First-principles data

[HSE06] oxygen vacancy near the a-Y₂O₃/a-SiO₂ interface, d = 2.7 Å from interface 1 into a-Y₂O₃, local coordination 4 × Y (remark: one site in one model; this method missed its lab check): isotropic HFCC (89Y) of the atom with the largest spin population, charge state +1 = -64.0 MHz